DFT results

Compound, Space group, Case, Theory, Remark, Result
(100) MnP-type platinum silicide surface, -, film 13.9 angstroms in thickness, r²SCAN, -, density of states within about 0.2 eV of the Fermi level 0.259 states/eV per atom
Ga2AlSb3, P3m1, "neutral Ga interstitial, 24-atom cell, from the pure elements", MACE-MPA-0+D3(BJ) (machine-learned potential), -, formation energy 1.12 eV
IrInBi, F-43m, "Sb substituting for Bi, 1 in 8", TPSS, -, density of states within about 0.4 eV of the Fermi level 0.479 states/eV per atom
Mg3 O5 Zn2, "C2/m, monoclinic", -, SevenNet-0 (machine-learned potential), -, lowest optical phonon at the zone centre (negative if imaginary) 132.3 cm⁻¹
Br1 Cl1 K2 O6, "R3m, rhombohedral", "selenium atom occupying a chlorine lattice site (Se_Cl), 1/4 substitution", DFT-LDA, doubtful: it includes the strain energy of another functional's geometry, substitution energy -0.83 eV
Mo1 Te4 V1, "Pmma, orthorhombic", -, rev-vdW-DF2, -, formation energy -0.26 eV per atom
HfSe₂ (hafnium diselenide), -, "neutral selenium vacancy (V_Se) in a sheet, supercell size: 36 atoms", PBEsol+D3(BJ)-ATM, -, largest spin moment on one atom 0.000 μB
Ga2 S1 Te1, -, 2D form, GGA-PBE, -, lattice constant a 3.898 Å; mean distance to the nearest neighbour 2.504 Å; height between the outermost atoms 4.822 Å; mean distance from S to its 3 nearest neighbours 2.450 Å
Rh3Al, P63/mmc, "Cd substituting for Al, 1 in 6", DFT-LDA, -, density of states within about 0.4 eV of the Fermi level 0.981 states/eV per atom
Cd1 Hg1 Mg1 Te4 Zn1, "C2, monoclinic", -, GGA-PBE, -, mean distance from Mg to its 4 nearest neighbours 2.826 Å
RuNi2Si6, Immm, "(001) surface, 5.8 Å film", GGA-PBEsol, -, mean distance to the nearest neighbour 2.301 Å; distance between the film's outermost nuclei 3.818 Å; shortest distance between two atoms 2.283 Å
Ge1 Si1, "Cm, monoclinic", "gallium atom occupying a silicon lattice site (Ga_Si) (site 2 of 6), 1/18 substitution", r²SCAN, doubtful: it includes the strain energy of another functional's geometry, substitution energy 0.39 eV